When the etch step (*O)SiF3 + HF(g) → *OH + SiF4(g) (HF breaking the last Si-O back bond; once the site has reacted with 2 HF) on NH2-terminated α-cristobalite SiO2(101) at 4.9 NH2 nm⁻² (cell area 1.63 nm²) is calculated with rev-vdW-DF2//r2SCAN+rVV10 (remark: not checked against measurements; the surface is metastable, as it has a lower form), the adsorption energy before reaction (negative if bound) is -0.76 eV, the reaction energy (from the separated reactants to the separated products) is 0.13 eV, the reaction energy (from the separated reactants to the separated products, at the best site found) is -0.08 eV and the reaction energy (from the separated reactants to the adsorbed products, before desorption) is -0.27 eV. We ran RPBE//r2SCAN+rVV10 on the ligand transfer F* + SiBr4 → Br* + SiFBr3, which hands Br to a top Al atom (originally bonded to 2 O and 2 F) on amorphous Al2O3 with 7.2×10¹⁴ F atoms/cm² (1.11 nm² supercell) (remark: not checked against measurements; one patch of a glass that a learned potential made; the surface is metastable, as it has a lower form) and found that its adsorption energy before reaction (negative if bound) is 0.19 eV, its reaction energy (from the separated reactants to the separated products) is -0.14 eV, its reaction energy (from the separated reactants to the adsorbed products, before desorption) is 0.11 eV and its desorption energy of the gaseous product is -0.25 eV. When the etch step HF(g) → F (on 1 In) + H (on 1 O) (HF splitting its H-F bond, starting over In and O) on fluorinated bixbyite In2O3(111), with 10.1 F per nm² (1.78 nm² cell) is calculated with ωB97M-V//r2SCAN+rVV10 (remark: not checked against measurements; the surface has many forms, and lower ones may exist), the adsorption energy before reaction (negative if bound) is -1.01 eV and the reaction energy (from the separated reactants to the product) is -0.54 eV. We ran rev-vdW-DF2//r2SCAN+rVV10 on the reaction Ge2H6(g) → Ge2H5* + H* (dissociative adsorption) at facing atoms of two dimer rows (bare Si and bare Si) on bare Si(001) slab with 2×1 surface periodicity (cell area 2.36 nm²) (remark: not checked against measurements) and found that its adsorption energy before reaction (negative if bound) is -0.69 eV. We ran RPBE//r2SCAN+rVV10 on the etch step CH3Cl(g) → CH3 (on 1 Ge) + Cl (on 1 Ge) (CH3Cl breaking its C-Cl bond) on bare Ge(111), with adatoms and rest atoms (2×2) (cell area 1.66 nm²) (remark: not checked against measurements) and found that its adsorption energy before reaction (negative if bound) is 0.16 eV and its reaction energy (from the separated reactants to the product) is -1.40 eV. We ran RPBE//r2SCAN+rVV10 on the reaction TaCl5 → TaCl4* + Cl* (dissociative adsorption) on clean (-111) face of m-HfO2 (cell area 1.31 nm²) (remark: not checked against measurements) and found that its adsorption energy before reaction (negative if bound) is -1.27 eV, its reaction energy (from the separated reactants to the product) is -1.07 eV and its reaction energy (from the separated reactants to the product, at the best site found) is -1.16 eV. We ran r2SCAN+rVV10 on the reaction Sb(CH3)3(g) → Sb(CH3)2* + CH3* (dissociative adsorption; Sb(CH3)2 goes to the As atom and CH3 to the Ga atom) at a threefold atom at the trench's edge and the dimer atom that it bears (bare Ga and bare As) on clean GaAs(001)-β2(2×4) (2.55 nm² cell) (remark: not checked against measurements) and found that its adsorption energy before reaction (negative if bound) is -1.21 eV and its reaction energy (from the separated reactants to the product) is -1.42 eV. When the ligand transfer F* + AlH(CH3)2 → H* + AlF(CH3)2, which hands H to a top Al atom (originally bonded to 5 F) on surface site with coordination number 5 on α-AlF3(01-12) (1.92 nm² supercell) is calculated with RPBE//r2SCAN+rVV10 (remark: not checked against measurements), the adsorption energy before reaction (negative if bound) is -1.50 eV, the reaction energy (from the separated reactants to the separated products) is 0.07 eV, the reaction energy (from the separated reactants to the adsorbed products, before desorption) is -1.36 eV and the desorption energy of the gaseous product is 1.43 eV. We ran HSE06-D3(BJ)//r2SCAN+rVV10 on the etch step (*N)2(*NH)SiF + HF(g) → (*N)2SiF2 + *NH2 (HF breaking the Si-N back bond (to *NH)) on a-Si3N4 surface model with 4.3 NH2 sites and 4.3 NH sites per nm² (site: Si, initial bonds: F 1.61 Å, N 1.70 Å, N 1.78 Å, N 1.82 Å, bond broken: 1.70 Å, cell area: 1.16 nm²) (remark: not checked against measurements; a proton is already shared or passed in the adsorbed state; one patch of a glass that a learned potential made; one site of one small amorphous model; the surface is metastable, as it has a lower form) and found that its adsorption energy before reaction (negative if bound) is -0.71 eV. When the reaction CCTBA → CO* + C11H10Co2O5* (dissociative adsorption) on adsorbate-free Cu(111) (0.88 nm² supercell) is calculated with r2SCAN+rVV10 (remark: not checked against measurements; a bond of the adsorbed molecule has already changed), the adsorption energy before reaction (negative if bound) is -1.39 eV. When the ligand transfer F* + SiBr(CH3)3 → Br* + SiF(CH3)3, which hands Br to a top Zn atom (originally bonded to 4 F and 1 O) on fluorinated wurtzite ZnO(10-10) with 11.9 F/nm² (1.34 nm² supercell) is calculated with rev-vdW-DF2//r2SCAN+rVV10 (remark: not checked against measurements; the surface is metastable, as it has a lower form), the adsorption energy before reaction (negative if bound) is -0.68 eV, the reaction energy (from the separated reactants to the separated products) is -1.08 eV, the reaction energy (from the separated reactants to the adsorbed products, before desorption) is -1.03 eV and the desorption energy of the gaseous product is -0.05 eV. When the reaction Mg(C5H5)2(g) → MgC5H5* + C5H5* (dissociative adsorption; MgC5H5 goes to the Ga atom and C5H5 to the N atom) at two bonded surface atoms (bare Ga and bare N) on clean GaN(11-20) (1.14 nm² cell) is calculated with ωB97M-V//r2SCAN+rVV10 (remark: not checked against measurements), the adsorption energy before reaction (negative if bound) is -1.51 eV. When the etch step (*Ge)2(*GeCl)SiCl + Cl(g) → (*Ge)(*GeCl)SiCl2 + *Ge• (Cl• breaking the Si-Ge back bond, from the Si side) on Cl-terminated Si0.5Ge0.5(100)-(2×1) surface with one Cl per dimer atom (Si site, starting bonds (Å): Cl 2.04, Ge 2.38, Ge 2.39, Ge 2.46, cell 1.22 nm²) is calculated with rev-vdW-DF2//r2SCAN+rVV10 (remark: not checked against measurements; one random arrangement of the alloy; without the halogen atom's spin-orbit coupling), the adsorption energy before reaction (negative if bound) is -0.44 eV. When the etch step *GaF3 + HCl(g) → *GaF3-Cl + H (on 1 O), where Cl is shared with Ga (HCl splitting its H-Cl bond) on fluorinated β-Ga2O3(010), with 2.9 terminal F and 8.7 bridging F per nm² (1.37 nm² cell) is calculated with RPBE//r2SCAN+rVV10 (remark: not checked against measurements; the surface is metastable, as it has a lower form), the adsorption energy before reaction (negative if bound) is -0.02 eV and the energy of the same dissociation (from the separated reactants to its lowest product found, which may be bonded otherwise than in the equation) is -0.37 eV. We ran HSE06-D3(BJ)//r2SCAN+rVV10 on the reaction O-In(acac)2* + H2O → O-In(OH)(acac)* + Hacac (co-reactant's ligand exchange; following O-H* + In(acac)3 → O-In(acac)2* + Hacac; the grafted In is bonded to one O and one OH of the surface) on hydroxylated rutile-phase SnO2(110) bearing 4.7 terminal and 4.7 bridging OH groups per nm² (1.29 nm² supercell) (remark: not checked against measurements; sensitive to the slab's thickness) and found that its adsorption energy before reaction (negative if bound) is -0.74 eV and its reaction energy (from the separated reactants to the separated products, at the best site found) is 0.51 eV. We ran r2SCAN+rVV10 on the reaction O-H* + Ti(NMe2)4 → O-Ti(NMe2)3* + HNMe2 (first ligand exchange) on monoclinic ZrO2(-111), hydroxylated with 2.3 nm⁻² terminal OH, 2.3 nm⁻² bridging OH and 2.3 nm⁻² H2O (1.33 nm² supercell) (remark: not checked against measurements) and found that its adsorption energy before reaction (negative if bound) is -1.02 eV, its reaction energy (from the separated reactants to the separated products) is -1.27 eV, its reaction energy (from the separated reactants to the separated products, at the best site found) is -2.22 eV, its reaction energy (from the separated reactants to the adsorbed products, before desorption) is -1.41 eV and its desorption energy of the gaseous product is 0.14 eV.